formula; symmetry; case; functional; remark; result
Ti2MoZr6N3; C2/m; -; GGA-PBEsol; -; "density of electronic states g(E) within roughly 0.4 eV on either side of the Fermi level 0.747 states/eV per atom; G_VRH 63.45 GPa; Young's modulus (Voigt–Reuss–Hill average) 167.3 GPa; highest Γ-point phonon frequency of the simulation cell 704.5 cm⁻¹; mixing energy relative to MoZr2N and TiZr2N in the Immm structure -13.14 meV/atom; Poisson's ratio ν_H in the Hill approximation 0.318"
ordered VMoS0.5Se3.5; P3m1; -; rev-vdW-DF2; -; "density of electronic states g(E) within roughly 0.4 eV on either side of the Fermi level 0.292 states/eV per atom; spin polarisation near the Fermi level -15.00 %; largest local magnetic moment (spin contribution) 0.850 μ_B"
ordered Co2Ga0.5Al0.5Sn; Pmmm; -; r²SCAN; -; "density of electronic states g(E) within roughly 0.4 eV on either side of the Fermi level 0.310 states/eV per atom; spin polarisation near the Fermi level 12.56 %; highest Γ-point phonon frequency of the simulation cell 301.1 cm⁻¹; largest local magnetic moment (spin contribution) 0.889 μ_B"
ordered Ba3In0.5Ga0.5O5; I-42m; biaxially strained by -1.5% in the (001) plane; HSE06; -; "density of electronic states g(E) within roughly 0.4 eV on either side of the Fermi level 0.757 states/eV per atom; energy difference ΔE with respect to the unstrained lattice 2.612 meV/atom; avg. in-plane stress (+ = tension) -1.671 GPa"
La4Pb3SiO4; I4mm; -; GGA-PBEsol; doubtful; density of electronic states g(E) within roughly 0.4 eV on either side of the Fermi level 0.329 states/eV per atom
Ti3PtS3Se5; P3m1; -; HSE06; -; density of electronic states g(E) within roughly 0.4 eV on either side of the Fermi level 0.136 states/eV per atom
SrCu2Si2; Fmmm; -; GGA-PBEsol; -; "density of electronic states g(E) within roughly 0.4 eV on either side of the Fermi level 0.341 states/eV per atom; G_VRH 60.99 GPa; Young's modulus (Voigt–Reuss–Hill average) 150.6 GPa; Poisson's ratio ν_H in the Hill approximation 0.234; polycrystalline longitudinal sound velocity 5.744 km s⁻¹; transverse acoustic velocity v_T in polycrystalline form 3.383 km s⁻¹"
CoTe5; P2/m; -; r²SCAN; doubtful; "density of electronic states g(E) within roughly 0.4 eV on either side of the Fermi level 0.489 states/eV per atom; highest Γ-point phonon frequency of the simulation cell 220.6 cm⁻¹"